crystal, space group, method, formation energy per atom [eV per atom]
Ru2RhPt, #156, GGA-PBE, 0.03
Li4VCr3O8, C2, PBE+U, -2.43